Simulation summary

Q: What does r2SCAN give for Mg₂TaNi₃Sb₃ (space group Cc)?
A: The electrons per atom (filled shells, Sb 5p) is 4.1 and the band centre from the valence band top (filled shells, Sb 5p) is -3.91 eV.

Q: What does r2SCAN+rVV10 give for BaPtAgBi₂ (space group P4/nmm)?
A: The electrons per atom (filled shells, Ba 5p) is 6.0, the band centre from the Fermi level (filled shells, Ba 5p) is -13.89 eV, the electrons per atom (filled shells, Pt 5d) is 9.1, the band centre from the Fermi level (filled shells, Pt 5d) is -3.29 eV, the electrons per atom (filled shells, Ag 4d) is 9.9 and the band centre from the Fermi level (filled shells, Ag 4d) is -4.81 eV.

Q: What does r2SCAN+rVV10 give for K₃Sn₂Br₇ (space group I4/mmm)?
A: The electrons per atom (filled shells, K 3p) is 6.0, the band centre from the valence band top (filled shells, K 3p) is -15.06 eV, the electrons per atom (filled shells, Sn 5s) is 1.9, the band centre from the valence band top (filled shells, Sn 5s) is -6.20 eV, the electrons per atom (filled shells, Sn 5p) is 1.6 and the electrons per atom (filled shells, Br 4p) is 5.5.

Q: What does r2SCAN give for Ni3InN (space group Pm-3m)?
A: The electrons per atom (filled shells, N 2p) is 4.3 and the band centre from the Fermi level (filled shells, N 2p) is -6.39 eV.

Task: estimate the r2SCAN result for Dy5Tl3 (space group P63/mcm).
Answer: electrons per atom (filled shells, Dy 5d) 1.9, band centre from the Fermi level (filled shells, Dy 5d) -1.31 eV, electrons per atom (filled shells, Tl 6s) 1.3, band centre from the Fermi level (filled shells, Tl 6s) -6.70 eV, electrons per atom (filled shells, Tl 6p) 2.5 and band centre from the Fermi level (filled shells, Tl 6p) -1.34 eV

Task: estimate the r2SCAN+rVV10 result for Y₆MnBi₂ (space group P-62m).
Answer: electrons per atom (filled shells, Bi 6p) 3.9 and band centre from the Fermi level (filled shells, Bi 6p) -3.18 eV

Q: What does r2SCAN give for Rh₃IrGe₄ (space group Pm)?
A: The electrons per atom (filled shells, Rh 4d) is 8.4, the band centre from the Fermi level (filled shells, Rh 4d) is -2.69 eV, the electrons per atom (filled shells, Ir 5d) is 8.1, the band centre from the Fermi level (filled shells, Ir 5d) is -2.99 eV, the electrons per atom (filled shells, Ge 4s) is 1.4 and the band centre from the Fermi level (filled shells, Ge 4s) is -9.09 eV.

Q: What does r2SCAN+U give for KNi3AlSi3O10(OH)2 (space group P1)?
A: The electrons per atom (filled shells, K 3p) is 6.0, the band centre from the valence band top (filled shells, K 3p) is -12.66 eV, the electrons per atom (filled shells, Ni 3d) is 8.2, the band centre from the valence band top (filled shells, Ni 3d) is -2.45 eV, the electrons per atom (filled shells, Al 3p) is 0.7 and the band centre from the valence band top (filled shells, Al 3p) is -4.30 eV.

Q: What does r2SCAN give for CsTiO(AsO₄) (space group Pna2₁)?
A: The electrons per atom (filled shells, Cs 5p) is 5.9, the band centre from the valence band top (filled shells, Cs 5p) is -5.61 eV, the electrons per atom (filled shells, Ti 3d) is 1.9, the band centre from the valence band top (filled shells, Ti 3d) is -2.64 eV, the electrons per atom (filled shells, As 4s) is 0.5 and the band centre from the valence band top (filled shells, As 4s) is -8.17 eV.

Task: estimate the r2SCAN result for Y₂TaNi₉ (space group P4/mmm).
Answer: electrons per atom (filled shells, Y 4d) 2.6, band centre from the Fermi level (filled shells, Y 4d) -2.66 eV, electrons per atom (filled shells, Ta 5d) 4.1, band centre from the Fermi level (filled shells, Ta 5d) -3.49 eV, electrons per atom (filled shells, Ni 3d) 8.9 and band centre from the Fermi level (filled shells, Ni 3d) -1.79 eV

Task: estimate the r2SCAN result for CdAlIO₆ (space group P-31c).
Answer: electrons per atom (filled shells, O 2p) 5.1 and band centre from the valence band top (filled shells, O 2p) -2.30 eV

Task: estimate the r2SCAN result for La₈Nb₇O₂₂ (space group Ccc2).
Answer: electrons per atom (filled shells, O 2p) 4.8 and band centre from the Fermi level (filled shells, O 2p) -5.76 eV

Q: What does r2SCAN give for Ti₆Ni₅Cu (space group P-1)?
A: The electrons per atom (filled shells, Ti 3d) is 3.0, the band centre from the Fermi level (filled shells, Ti 3d) is -2.04 eV, the electrons per atom (filled shells, Ni 3d) is 8.8, the band centre from the Fermi level (filled shells, Ni 3d) is -2.45 eV, the electrons per atom (filled shells, Cu 3d) is 9.6 and the band centre from the Fermi level (filled shells, Cu 3d) is -3.60 eV.

Q: What does r2SCAN give for Ni2Pt (space group I41/amd)?
A: The electrons per atom (filled shells, Ni 3d) is 8.7, the band centre from the Fermi level (filled shells, Ni 3d) is -2.21 eV, the electrons per atom (filled shells, Pt 5d) is 9.0 and the band centre from the Fermi level (filled shells, Pt 5d) is -3.84 eV.

Task: estimate the r2SCAN result for RbEu₂F₈ (space group C2/m).
Answer: electrons per atom (filled shells, Rb 4p) 6.0, band centre from the Fermi level (filled shells, Rb 4p) -6.55 eV, electrons per atom (filled shells, Eu 5d) 1.0, band centre from the Fermi level (filled shells, Eu 5d) -2.64 eV, electrons per atom (filled shells, Eu 4f) 5.9 and band centre from the Fermi level (filled shells, Eu 4f) -1.27 eV

Task: estimate the r2SCAN result for Mg2Pd9Au (space group P4/mmm).
Answer: electrons per atom (filled shells, Pd 4d) 9.4, band centre from the Fermi level (filled shells, Pd 4d) -2.47 eV, electrons per atom (filled shells, Au 5d) 9.7 and band centre from the Fermi level (filled shells, Au 5d) -4.18 eV

Task: estimate the r2SCAN result for Hf2VNi2Pd2As4 (space group Pm).
Answer: electrons per atom (filled shells, Pd 4d) 9.2, band centre from the Fermi level (filled shells, Pd 4d) -3.73 eV, electrons per atom (filled shells, As 4s) 1.6, band centre from the Fermi level (filled shells, As 4s) -12.10 eV, electrons per atom (filled shells, As 4p) 3.8 and band centre from the Fermi level (filled shells, As 4p) -4.29 eV

Task: estimate the r2SCAN+rVV10 result for Fr₃Ca₂I₇ (space group I4/mmm).
Answer: electrons per atom (filled shells, I 5p) 5.7 and band centre from the valence band top (filled shells, I 5p) -1.04 eV

Q: What does r2SCAN give for HfW₂Fe₉ (space group R-3m)?
A: The electrons per atom (filled shells, Hf 5d) is 3.1, the band centre from the Fermi level (filled shells, Hf 5d) is -2.64 eV, the electrons per atom (filled shells, W 5d) is 5.1, the band centre from the Fermi level (filled shells, W 5d) is -2.60 eV, the electrons per atom (filled shells, Fe 3d) is 6.8 and the band centre from the Fermi level (filled shells, Fe 3d) is -2.66 eV.

Task: estimate the r2SCAN result for Na2Zn2O3 (space group P21/c).
Answer: electrons per atom (filled shells, Zn 3d) 9.9, band centre from the valence band top (filled shells, Zn 3d) -4.82 eV, electrons per atom (filled shells, O 2p) 5.4 and band centre from the valence band top (filled shells, O 2p) -2.34 eV

Q: What does r2SCAN+rVV10 give for CaC₁₈ (space group P-62m)?
A: The electrons per atom (filled shells, C 2p) is 2.9 and the band centre from the Fermi level (filled shells, C 2p) is -7.75 eV.

Q: What does r2SCAN give for Ba₃Ru₂OsO₉ (space group R-3m)?
A: The electrons per atom (filled shells, O 2p) is 5.0 and the band centre from the Fermi level (filled shells, O 2p) is -4.69 eV.

Task: estimate the r2SCAN result for Ba₂MgAu₄Ge₃ (space group P-4m2).
Answer: electrons per atom (filled shells, Ge 4p) 3.4 and band centre from the Fermi level (filled shells, Ge 4p) -2.88 eV

Task: estimate the r2SCAN+rVV10 result for Ca2As (space group Fm-3m).
Answer: electrons per atom (filled shells, As 4s) 1.8, band centre from the Fermi level (filled shells, As 4s) -11.34 eV, electrons per atom (filled shells, As 4p) 4.9 and band centre from the Fermi level (filled shells, As 4p) -3.28 eV

Q: What does r2SCAN give for HfInH (space group P-6m2)?
A: The electrons per atom (filled shells, H 1s) is 1.1 and the band centre from the Fermi level (filled shells, H 1s) is -6.46 eV.

Task: estimate the r2SCAN result for DyZnPO (space group R-3m).
Answer: electrons per atom (filled shells, O 2p) 4.9 and band centre from the valence band top (filled shells, O 2p) -4.54 eV

Task: estimate the r2SCAN result for BaCu₄Sn₂ (space group I4/mcm).
Answer: electrons per atom (filled shells, Ba 5p) 6.0, band centre from the Fermi level (filled shells, Ba 5p) -13.73 eV, electrons per atom (filled shells, Cu 3d) 9.8, band centre from the Fermi level (filled shells, Cu 3d) -3.05 eV, electrons per atom (filled shells, Sn 5s) 1.6 and band centre from the Fermi level (filled shells, Sn 5s) -7.68 eV

Q: What does r2SCAN+rVV10 give for C₁₆H₁₂CoN₆S₂ (space group C2/c)?
A: The electrons per atom (filled shells, Co 3d) is 7.2, the band centre from the valence band top (filled shells, Co 3d) is -2.10 eV, the electrons per atom (filled shells, C 2p) is 2.5, the band centre from the valence band top (filled shells, C 2p) is -5.34 eV, the electrons per atom (filled shells, N 2p) is 3.8 and the band centre from the valence band top (filled shells, N 2p) is -5.29 eV.

Task: estimate the r2SCAN result for DyNiAl₄ (space group Cmcm).
Answer: electrons per atom (filled shells, Dy 5d) 2.5, band centre from the Fermi level (filled shells, Dy 5d) -2.58 eV, electrons per atom (filled shells, Ni 3d) 8.9, band centre from the Fermi level (filled shells, Ni 3d) -2.62 eV, electrons per atom (filled shells, Al 3p) 2.2 and band centre from the Fermi level (filled shells, Al 3p) -3.54 eV

Task: estimate the r2SCAN result for orthorhombic Cu₂MnGeSe₄.
Answer: electrons per atom (filled shells, Ge 4p) 2.2, electrons per atom (filled shells, Se 4p) 4.7 and band centre from the valence band top (filled shells, Se 4p) -3.71 eV

Q: What does r2SCAN give for Y₂NiAg (space group P4/mmm)?
A: The electrons per atom (filled shells, Y 4d) is 2.2, the band centre from the Fermi level (filled shells, Y 4d) is -1.95 eV, the electrons per atom (filled shells, Ni 3d) is 8.9, the band centre from the Fermi level (filled shells, Ni 3d) is -1.81 eV, the electrons per atom (filled shells, Ag 4d) is 9.7 and the band centre from the Fermi level (filled shells, Ag 4d) is -5.25 eV.

Q: What does r2SCAN give for La₃ScIr₈ (space group R3m)?
A: The electrons per atom (filled shells, La 5d) is 2.3, the band centre from the Fermi level (filled shells, La 5d) is -3.12 eV, the electrons per atom (filled shells, La 4f) is 0.3, the band centre from the Fermi level (filled shells, La 4f) is -2.06 eV, the electrons per atom (filled shells, Sc 3d) is 1.7 and the band centre from the Fermi level (filled shells, Sc 3d) is -2.51 eV.